ZnAl2GeO6 (P-3m1, trigonal) by MACE-MPA-0+D3(BJ) (machine-learned potential) → formation energy -2.34 eV/atom
ordered Ga0.2Al0.8Sb (I-4, tetragonal) by PBEsol → formation energy -0.12 eV/atom
Ga2Al2AsBi3 (P3m1) by r2SCAN+SOC → formation energy -0.03 eV/atom
Sc4AsSbBi2 (P2/m) by PET-MAD-S 1.6 (machine-learned potential) → formation energy -1.10 eV/atom
Ba5Bi2OTe (P4/mmm, tetragonal) by r2SCAN → formation energy -1.77 eV/atom
Zr4AgSnC2 (P-6m2) by r2SCAN+D3(BJ)+SOC → formation energy -0.74 eV/atom
Sr2Zn3NiSi4N2 (C222, orthorhombic) by LDA (remark: doubtful: it includes the strain energy of another functional's geometry) → formation energy -0.69 eV/atom
GeF3 (Fm-3m) by r2SCAN → formation energy -2.40 eV/atom
Rb2Zn2OSeS (Cm, monoclinic) by r2SCAN+rVV10 (remark: doubtful: it includes the strain energy of another functional's geometry) → formation energy -1.34 eV/atom
LuVO4 (P2/c, monoclinic) by HSE06 (remark: doubtful: it includes the strain energy of another functional's geometry) → formation energy -2.98 eV/atom
Y2Au2Te (P-6m2, hexagonal) by LDA → formation energy -0.97 eV/atom
Hf3S3Se2Te (P3m1, trigonal) by rev-vdW-DF2 → formation energy -1.53 eV/atom
Lu2In2GaN5 (R-3m, rhombohedral) by MACE-MPA-0 (machine-learned potential) → formation energy -0.67 eV/atom
Zr2Sn3S4Se6 (P3m1, trigonal) by rVV10 → formation energy -0.81 eV/atom
KInO2 (P-3m1) by RPA@r2SCAN → formation energy -1.79 eV/atom
RuCu4 (I4/mmm) by r2SCAN → formation energy 0.15 eV/atom
RuAu5 (Cmmm, orthorhombic) by HSE06 (remark: doubtful: the cell isn't fully relaxed) → formation energy 0.22 eV/atom
Cd2SnSe2S2 (Fmm2, orthorhombic) by PET-OMat-S (machine-learned potential) → formation energy -0.50 eV/atom
B7N5As2 (I-4m2, tetragonal) by r2SCAN → formation energy -0.39 eV/atom
SrCd2O3 (P-3m1, trigonal) by r2SCAN → formation energy -1.83 eV/atom
Tl7InS4 (P3m1, trigonal) by PBEsol (remark: doubtful: it relaxed to a cell whose proportions differ from the given one's by over 8%) → formation energy -0.31 eV/atom
tetragonal BiOBr by optB88-vdW (remark: doubtful: it includes the strain energy of another functional's geometry) → formation energy -1.41 eV/atom; vs expt.: formation enthalpy = -297 kJ/mol
BaB2ZrS3O3 (P1, triclinic) by HSE06 → formation energy -2.12 eV/atom
Na3Hg2In3Te8 (P-4) by LDA (remark: doubtful: it includes the strain energy of another functional's geometry) → formation energy -0.39 eV/atom